## amorphous In-Zn mixed oxide with a molar In-to-Zn ratio of 1:2, H on metal at an O vacancy holding two H (charge +2)
LAK on r2SCAN geometries results
remark: such values missed their lab check, which had only other elements; a learned potential made the glass
mean magnitude of the ²H quadrupolar coupling constant C_Q over 7 sites: 0.047 MHz
minimum magnitude of the ²H quadrupolar coupling constant C_Q over 7 sites: 0.032 MHz
max abs(C_Q) for ²H over 7 sites: 0.060 MHz
SD (1σ) of abs(C_Q) for ²H over 7 sites: 0.009 MHz

## amorphous In-Ga-Zn oxide (In:Ga:Zn = 2:1:3), H on metal at an O vacancy holding one H (charge +1)
LAK on r2SCAN geometries results
remark: such values missed their lab check, which had only other elements; a learned potential made the glass; some sites include a lasting rearrangement of the glass
mean ²H abs(C_Q), 6 sites bonded to 1 In and 1 Zn: 0.051 MHz

## amorphous In-Ga mixed oxide with a molar In-to-Ga ratio of 1:5, H on metal at interstitial H (charge -1)
LAK on r2SCAN geometries results
remark: such values missed their lab check, which had only other elements; a learned potential made the glass; some sites include a lasting rearrangement of the glass; most sites probably have a lower form
mean ²H abs(C_Q), 9 sites bonded to 1 In and 1 Ga: 0.070 MHz